Formula  Symmetry  System  Method  Remark  Result
an O vacancy in amorphous InGaZnO4  -  mean over sites  r²SCAN + transition-state theory  a learned potential made the glass; not checked against measurements  log10 of the lowest-barrier hop's rate per second (charge +2, the vacancy moves, at 100 °C) 4.8; log10 of the lowest-barrier hop's rate per second (charge +2, the vacancy moves, at 250 °C) 7.2; log10 of the lowest-barrier hop's rate per second (charge +2, the vacancy moves, at 400 °C) 8.6
(2×2)-O_fcc/Ir(111) at θ_O = 0.25  -  F atom (bonded to Ir of the surface; one of 3 alike) of reacted ClF3 (split into Cl (on Ir) and 3 × F (on Ir)), surface concentration Γ = 0.98 nm⁻²  RPBE ΔSCF on r²SCAN+rVV10 geometries  its lab check passed, but had no case like this; other products may be lower  core-level F 1s binding energy (from the Fermi level, calibrated to one measured line) 681.97 eV
InN (indium mononitride)  P6₃mc  1/3[1̄21̄0](101̄0) slip, slip between atomic layers 2.01 Å apart, 3% compression along the plane normal, energies as enthalpies at fixed normal stress  HSE06 on r²SCAN geometries  not checked against measurements; the cell has little or no gap  unstable stacking fault energy (relaxed only along the normal) 1726 mJ/m²
Hf(NEt2)4 adsorbed on Ru(0001), with a quarter layer of O in hcp hollows (2×2)  -  coverage 0.57 per nm², intact  vdW-DF2  not checked against measurements  adsorption energy (negative if bound) -1.83 eV
TaH2(NH2)Cp2 adsorbed on N-terminated ε-TaN(10-11)  -  -  RPBE//rev-vdW-DF2  the same calculation in rev-vdW-DF2 missed its lab check  formation energy (against Ta(s), CH4(g), NH3(g) and H2(g)) 10.39 eV
In-Zn-O in the amorphous phase (In:Zn at. ratio 1:1)  -  O atom (of a hydroxyl; neighbours In at 2.20 Å (which has 4 O), In at 2.24 Å (6 O), In at 2.27 Å (5 O); H at 1.007 Å; 1.01 Å from the defect) at interstitial H (charge -1; as a hydroxyl; nearest metals Zn at 2.3 Å, In at 2.5 Å, In at 2.6 Å, In at 2.8 Å and In at 2.8 Å)  LAK on r²SCAN geometries  such values missed their lab check; a learned potential made the glass; metals trap two of the electrons, and in HSE06 such forms are almost never as stable as charge +1; includes a lasting rearrangement of the glass  quadrupole coupling C_Q of ¹⁷O -4.36 MHz; field-gradient asymmetry η 0.47
CH₃N(C)CH₃* + O* → CH₃N(C)CH₂* + OH* step on the (110) surface of W  -  -  RPBE//rev-vdW-DF2  -  activation barrier from the separately adsorbed reactants 1.54 eV
a-InGaZnO (In:Ga:Zn = 1:4:1)  -  O atom (bonded to 2 In and 2 Ga; 3.55 Å from the defect) at an O vacancy holding two H (charge +2; as one H on metal and a hydroxyl; the missing O was bonded to 3 Ga; nearest metals Ga at 1.8 Å, Ga at 2.4 Å, Ga at 2.8 Å, Ga at 2.9 Å and Ga at 3.1 Å)  LAK on r²SCAN geometries  such values missed their lab check; a learned potential made the glass; the sign means little, as η is near 1  quadrupole coupling C_Q of ¹⁷O -1.91 MHz
MoOF₃⁺ + F + 2e⁻ channel in electron ionization of gaseous MoOF₄  -  -  PBE0-D3(BJ)//ωB97X-D3(BJ)  not checked against measurements  thermochemical threshold energy at 0 K 13.41 eV
diamond cubic elemental silicon  Fd3̄m  Ga–In defect pair (GaSi–InSi), charge -1, spin 1/2, about C3v symmetry, nucleus: Si with 4 Si at 2.35 to 2.36 Å, 5.78 Å from the atom with the most spin, mean of 3 alike  r²SCAN on HSE06 geometries  -  net spin on the atom (in its Voronoi cell) 0.016 electrons
zinc blende carborundum  -  vacancy–H defect pair (Va_Si–Hᵢ), 3C polytype, charge -1, spin 1, about C3v symmetry, nucleus: Si with 4 C at 1.83 to 1.91 Å, 1.83 Å from the atom with the most spin, mean of 6 alike  DD-PBE0 on HSE06 geometries  -  net spin on the atom (in its Voronoi cell) 0.010 electrons
CaF₂ (calcium difluoride)  Fm3̄m  interstitial Mg atom (Mgᵢ)  HSE  this charge state isn't settled  distance from the Mg atom to its nearest neighbour, F (charge -2) 2.06 Å
TiN(100) (clean surface)  -  N atom (bonded to 2 C, and to Ti of the surface) of intact adsorbed pyridine, surface concentration Γ = 0.86 nm⁻²  PBEsol ΔSCF on r²SCAN+rVV10 geometries  its lab check passed, but had no case like this  core-level N 1s binding energy (from the Fermi level, calibrated to one measured line) 397.94 eV; core-level N 1s binding-energy shift (relative to the substrate's own line) 0.51 eV
loss of the cyclic C(CHCH₃)CHCHCHCHCH ligand from adsorbed Mo(cyclo-C(CHCH₃)CHCHCHCHCH) to the Mo(111) surface, leaving Mo*  -  -  RPBE//rev-vdW-DF2  a much lower path may exist; an earlier saddle may be higher; no saddle, and the path may rise further  energy of the proposed path's top above the adsorbed reactant 1.66 eV
gas-phase dissociative ionization e⁻ + InCl3(OMe2) → InCl2(OMe2)⁺ + Cl + 2 e⁻  -  -  r²SCAN-D4//ωB97X-D3(BJ)  not checked against measurements  thermochemical threshold energy at 0 K 10.94 eV
an isolated pair of neutral Be and Mg atoms  -  lowest electronic state found, spin-unrestricted  scalar-relativistic r²SCAN  spin-contaminated, so the true ground state's may differ  net number of unpaired spins (0.3 Å apart) 2; net number of unpaired spins (2.2 Å apart) 0.00; net number of unpaired spins (2.4 Å apart) 0.00; net number of unpaired spins (2.6 Å apart) 0.00
iron substituting for tungsten next to one hydrogen adatom in free-standing monolayer 2H-WS₂  -  -  HSE  such sites, shapes and spins missed their lab check  distance from the Fe atom to its nearest neighbour, S (charge -2) 2.37 Å; Bader charge of the Fe atom (charge -2) 1.19 e; distance from the H atom to its nearest neighbour, S (charge -2) 1.35 Å; height of the H atom above the sheet's outer atomic plane (charge -2) 1.09 Å; Bader charge of the H atom (charge -2) 0.00 e
anatase TiO₂:Be (1 Be replacing Ti, 1 O vacancy, 16-formula-unit cell)  -  energetically preferred among sampled configurations, mechanically free  HSE06 on r²SCAN+rVV10 geometries  the same calculation in r2SCAN+rVV10 missed its lab check; the rutile cell is partly reconstructed; the rutile cell can't hold a distortion that may lower it; these methods wrongly put other TiO2 phases below rutile  energy relative to the rutile phase -51.9 meV per formula unit
RhAl  Pm-3m  randomly placed interstitial N atoms, 2.8 per 100 lattice sites, atoms at rest, averaged over directions  r²SCAN + Kubo-Greenwood on PBEsol geometries  not checked against measurements  residual resistivity 83.6 μΩ cm; residual resistivity per defect concentration 30 μΩ cm per % of sites
dissociative (e,2e) reaction of gas-phase SnF₂(NH₂)₂ leading to neutral SnF(NH₂)₂ and the F⁺ ion  -  -  B2GP-PLYP-D3(BJ)//ωB97X-D3(BJ)  not checked against measurements  thermochemical threshold energy at 0 K 22.20 eV
SiO₂-covered 4H-SiC(112̄0)  -  mean line of the regular Si atoms inside the amorphous SiO2 in a stack  PBEsol on HSE06 geometries  one small model of the interface; the frozen core made Si's shifts 12% too large in test molecules  standard deviation over atoms of the initial-state Si 2p shift 0.17 eV
BP  F-43m  Ge on B's site at the coherent twin boundary on (111), a rotation twin, charge +1, relative to its site in the bulk on the polar fault's lower-energy side  HSE06 on r²SCAN geometries (VASP)  not checked against measurements; uncertain by about 0.005 eV from the potential step across the fault  site energy (1.0 Å from the fault's middle towards the anion face, in hexagonal stacking) -0.080 eV; site energy (1.6 Å from the fault's middle towards the cation face, in cubic stacking) 0.013 eV
Si0.5Ge0.5(100)-(2×1), with one H on each dimer atom  -  reaction Ge-H* + SiH4 → Ge-SiH3* + H2, 1.22 nm² cell, gas at 10 Pa  transition-state theory on rev-vdW-DF2//r²SCAN+rVV10  this method missed its lab check on sticking probabilities; one random arrangement of the alloy  log10 of the net rate per site in s⁻¹, ignoring competing reactions (150 °C) -17.3; log10 of the net rate per site in s⁻¹, ignoring competing reactions (250 °C) -13.5; log10 of the net rate per site in s⁻¹, ignoring competing reactions (350 °C) -10.9; log10 of the net rate per site in s⁻¹, ignoring competing reactions (450 °C) -9.0
Pt(acac)2 + AlH₃ → PtH(acac) + AlH₂(acac) (ligand exchange, gas phase)  -  acac: acetylacetonate  ωB97M-V//ωB97X-D3(BJ)  not checked against measurements; a far lower saddle may exist  activation enthalpy at 298 K (from separated reactants, singlet path) -25.2 kJ/mol
unsupported (110) nanosheet comprising 2 cationic layers of t-HfO₂ (P42/nmc)  -  Miller indices referred to a 3.6 × 3.6 × 5.2 Å cell, clean surface, symmetry-constrained  PBEsol on r²SCAN+rVV10 geometries  not checked against measurements; keeps its phase only while its symmetry is held  surface energy (mean of both faces) 2.8 J/m²; energy relative to the bulk monoclinic (P21/c) phase 2378.4 meV per cation; magnitude of the difference between its faces' vacuum levels 0.00 eV
β-Si₃N₄(0001) slab carrying 6.0 OH and 6.0 NH surface groups per nm²  -  reaction O-H* + Ru(EtCp)2 → O-Ru(EtCp)* + EtCpH (Ru(EtCp)2 = bis(ethylcyclopentadienyl)ruthenium) at a full inhibitor layer of (dimethylamino)trimethylsilane (bound by SiMe3(NMe2) + H* → SiC3H9* + C2H7N; 2.0 per nm²), in-plane cell area 1.50 nm²  HSE06-D3(BJ)//r²SCAN+rVV10  not checked against measurements; an unconfirmed saddle; the slab has a lower form  transition-state energy (relative to the separated reactants) 3.00 eV; activation barrier (from the adsorbed state) 3.70 eV; shift of the transition-state energy by the inhibitor (inhibited less uninhibited surface, each at its best site) 2.03 eV
the gas-phase ligand exchange SnCl4 + Al(CH3)3 → Sn(CH3)Cl3 + Al(CH3)2Cl  -  -  ωB97X-D3(BJ)  -  activation entropy at 298 K and 1 bar (from separated reactants, singlet path) -176.1 J/(mol K); zero-point contribution to the activation enthalpy (from separated reactants, singlet path) 6.8 kJ/mol
Cu(100) with a terrace Cl coverage of 3.9 nm⁻²  -  etch step *CuCl + *Cl → CuCl2(g) (the Cu is an adatom, and takes Cl from the terrace), 1.01 nm² slab cell  r²SCAN+rVV10  not checked against measurements; a higher saddle may lie on the way; the open-shell product is less sure  overall barrier (largest rise from any state to a later one, desorption included) 3.80 eV
one extra H2O molecule (intact or dissociated into two OH groups) in amorphous In-Ga-Zn-O (In:Ga:Zn = 5:1:3)  -  at a site beside a void where it rests at charge 0 as two hydroxyls, with O bonded to Zn at 2.03 Å, In at 2.22 Å, In at 2.31 Å, and O bonded to In at 2.13 Å, In at 2.16 Å, In at 2.43 Å, Fermi level at the conduction band minimum, against water vapour  r²SCAN  a learned potential made the glass; not checked against measurements, and a related check on crystals missed; without dispersion; one site in one model  formation energy (charge 0) -1.49 eV
clean Ge(001)-2×1  -  reaction NH3(g) → NH2* + H* (dissociative adsorption) at the two atoms of one dimer (bare Ge and bare Ge), 2.56 nm² cell  transition-state theory on rev-vdW-DF2//r²SCAN+rVV10  r2SCAN+rVV10 missed its lab check on barriers  log10 of the rate of crossing the barrier in s⁻¹ (from the gas at 1 Torr, per free site, 300 °C) -0.5; log10 of the rate of crossing the barrier in s⁻¹ (from the gas at 1 Torr, per free site, 400 °C) -0.1; log10 of the rate of crossing the barrier in s⁻¹ (from the gas at 1 Torr, per free site, 500 °C) 0.2; log10 of the rate constant of crossing the barrier in s⁻¹ (from the adsorbed state, 300 °C) 1.8; log10 of the rate constant of crossing the barrier in s⁻¹ (from the adsorbed state, 400 °C) 3.3; log10 of the rate constant of crossing the barrier in s⁻¹ (from the adsorbed state, 500 °C) 4.4
amorphous In-Ga-Zn oxide (In:Ga:Zn = 1:2:1)  -  In atom (bonded to 5 O; 3.50 Å from the defect) at an O vacancy holding two H (charge +2; as one H on metal and a hydroxyl; the missing O was bonded to 1 In, 2 Ga and 1 Zn; nearest metals Zn at 1.8 Å, In at 2.0 Å, Ga at 2.4 Å, Ga at 2.8 Å and Ga at 3.2 Å)  HSE06 on r²SCAN geometries  such values missed their lab check, which had only other elements; a learned potential made the glass; includes a lasting rearrangement of the glass  quadrupole coupling C_Q of ¹¹⁵In 288 MHz
a-InGaZnO (In:Ga:Zn = 5:1:6)  -  In atom (neighbours O at 2.09, 2.09, 2.10, 2.14 and 2.34 Å; nearest metal Zn at 2.90 Å; 2.5 Å from the defect) at an O vacancy (charge +1; the missing O was bonded to 2 In and 2 Zn; nearest metals In at 2.0 Å, Zn at 2.0 Å, In at 2.5 Å, Zn at 2.7 Å and Zn at 3.1 Å)  HSE06 on r²SCAN geometries  a learned potential made the glass; it may ionize in a larger cell; this form is never the stable one in HSE06  net s spin on the atom (in its PAW sphere) 0.018 electrons; net p spin on the atom (in its PAW sphere) 0.008 electrons; net d spin on the atom (in its PAW sphere) 0.005 electrons